compound & symmetry & case & method & remark & result \\
\hline
amorphous In2O3 & - & O atom (bonded to 3 In; 3.06 Å from the defect) at an O vacancy (charge 0; the missing O was bonded to 3 In; nearest metals In at 1.5 Å, In at 2.0 Å, In at 2.3 Å, In at 3.4 Å and In at 3.6 Å) & r²SCAN & not checked against measurements; a learned potential made the glass; it may ionize in a larger cell; with the core hole its sign may differ & ΔE$_{B}$(O 1s, initial state) with respect to the pristine-film O average -0.01 eV; initial-state O 1s core-level binding energy shift relative to the same atom in the defect-free structure -0.05 eV \\
low-density amorphous InGaZnO$_{4}$ (4.75 g/cm³) & - & In atom (neighbours O at 2.05, 2.06, 2.07 and 2.11 Å; nearest metal Ga at 2.89 Å; 2.97 Å from the defect) at an O vacancy (charge +2; the missing O was bonded to 2 In and 2 Zn; nearest metals Zn at 1.9 Å, Zn at 2.3 Å, In at 2.3 Å, In at 3.0 Å and Zn at 3.3 Å) & r²SCAN & such values missed their lab check, which had only other elements; a learned potential made the glass; the structure isn't a minimum in HSE06; includes a lasting rearrangement of the glass & quadrupole coupling constant C_Q of ¹¹⁵In 322 MHz; quadrupolar asymmetry 0.83 \\
a-Si$_{3}$N$_{4}$ with 4.3 NH$_{2}$/nm² and 4.3 NH/nm² & - & reaction [C5H7O2]* + MoCl5 → Cl* + [C5H7O2]MoCl4 at a full inhibitor layer of acetylacetone (enol) (bound by Hacac + NH2* → C5H7O2* + NH3; 3.4 per nm²), cell footprint 1.16 nm², gas pressure set to 10 Pa & transition-state theory on HSE06-D3(BJ)//r²SCAN+rVV10 & not checked against measurements; a higher saddle may lie on the way; from a constrained structure, not a true saddle; its edge-sharing tetrahedra may be unusually reactive; one patch of a glass that a learned potential made; the slab has a lower form; with estimated vibrations & log10 of net reaction events per site per second at 250 °C, disregarding competing reactions -30.0; log10 of net reaction events per site per second at 400 °C, disregarding competing reactions -23.8; log10 of net reaction events per site per second at 550 °C, disregarding competing reactions -19.8 \\
amorphous SiO$_{2}$ with a surface Si-CH$_{3}$ density of 4.1 nm⁻² & - & surface Si atom (bonded to 2 O and C, and to I of the adsorbate; 1.8 Å below the adsorbate-free surface's top heavy atom) beside reacted HfI4 (split into HfI3 (on O) and I (on Si)), adsorption density 0.69 nm⁻² & PBEsol ΔSCF on r²SCAN+rVV10 geometries & its lab check passed, but had no case like this; one small patch, and a learned potential made the glass; other products may be lower & silicon 2p3/2 ionisation energy referred to the adsorbate-free surface's vacuum level after calibration against a single measured line 107.00 eV; Si 2p3/2 core-level shift with respect to the substrate line -0.83 eV \\
hydroxylated α-Al2O3(0001), with 15.3 bridging OH per nm² & - & surface O atom (bonded to 2 H and 2 Al; donating an H bond to Cl, donating an H bond to O; level with the adsorbate-free surface's top heavy atom) beside intact adsorbed Si2Cl6, coverage 0.73 per nm² & PBEsol ΔSCF on r²SCAN+rVV10 geometries & its lab check passed, but had no case like this; partly dissociated, with a bond stretched by over 18%; a bond of the surface opens & oxygen 1s ionisation energy referred to the adsorbate-free surface's vacuum level after calibration against a single measured line 537.52 eV; O 1s core-level shift with respect to the substrate line 3.18 eV \\
the transition state of the gas-phase reaction Al(CH3)3 + cyclo[NHSiH2NHSiH2] → Al(NHSiH2NHSiH2CH3)(CH3)2 & - & singlet path; second reactant: a molecular model of a silazane ring of two Si; surface modeled: silicon nitride & ωB97X-D3(BJ) & - & Si-C distance (forming bond) 2.33 Å; Mayer bond order of the forming Si-C bond 0.49 \\
calcium-doped Hf$_{0.5}$Zr$_{0.5}$O$_{2}$ in the polar Pca2_1 phase, Ca on 3.12% of cation sites with compensating V_O on 1.56% of O sites & - & Zr$_{16}$Hf$_{15}$CaO$_{63}$ SQS (one configuration), (001) film strained biaxially by +1%, collective polarization reversal, anions crossing the cation planes, Pbcm-mediated & r²SCAN & not checked against measurements & barrier height for polarization switching 167.1 meV per formula unit; energy of the switched state referenced to the as-built state, dopants staying on the same sites 0.8 meV per formula unit; spontaneous polarization P$_{s}$ (half the switched charge along c) 68.4 μC/cm² \\
single gas-phase pair of neutral Ar and Tc atoms & - & ΔE = E$_{pair}$ − ΣE_atom, lowest electronic state identified & scalar-relativistic r²SCAN & not checked against measurements; r2SCAN's free Tc atom has a configuration that isn't the lowest in CCSD(T) & interaction potential at an internuclear distance of 2.6 Å 0.303 eV; interaction potential at an internuclear distance of 2.8 Å 0.149 eV; interaction potential at an internuclear distance of 3 Å 0.070 eV \\
Al & Fm$\bar{3}$m & Mg-O pair (Mg on Al's site and interstitial O), 108-site cell, d$_{pair}$ = 3.34 Å, 2 host neighbors in common, CN(O–Al) = 4 & r²SCAN & - & relaxation volume change ΔV$_{rel}$ on pairing 0.3 Å^3; largest displacement among the host lattice atoms 0.15 Å; net Bader charge of magnesium 1.49 e; minimum Mg-Al distance 2.84 Å; off-centre shift of magnesium relative to its lattice site 0.03 Å; net Bader charge of oxygen -1.86 e \\
Pca2_1 ZrO$_{2}$:(Ga,Sc) with 3.12% Ga and 3.12% Sc on the cation sublattice and 1.56% charge-compensating V_O on the O sublattice & - & zero pressure, single Zr$_{30}$GaScO$_{63}$ SQS realization, uniform (no nucleation or domain walls) switching through the tetragonal phase & PBEsol & not checked against measurements & barrier height for polarization switching 37.9 meV per formula unit; energy of the switched state referenced to the as-built state, dopants staying on the same sites 29.7 meV per formula unit; spontaneous polarization P$_{s}$ (half the switched charge along c) 48.0 μC/cm² \\
a-InGaO (In:Ga = 1:1) & - & Ga atom (bonded to 4 O; 2.77 Å from the defect) at interstitial H (charge -1; as a hydroxyl; nearest metals In at 2.6 Å, In at 2.7 Å, Ga at 2.8 Å, In at 2.8 Å and In at 3.0 Å) & HSE06 on r²SCAN geometries & such values missed their lab check; a learned potential made the glass; the structure isn't a minimum in HSE06; metals trap two of the electrons, and in HSE06 such forms are almost never as stable as charge +1; includes a lasting rearrangement of the glass & gallium-71 quadrupolar coupling C_Q 12.8 MHz \\
a 5-layer stack of MoS2 in AbA CaC AbA CaC AcA stacking & - & sites lettered from the bottom, anions in capitals & optB86b-vdW & not checked against measurements & lattice constant a (taken from the isolated layer and kept fixed) 3.161 Å; interlayer binding energy per unit area per interface 25.25 meV Å⁻²; electrostatic potential jump from the vacuum below to the vacuum above 59.3 mV; out-of-plane polarization P_2D (positive upward) 0.525 pC/m \\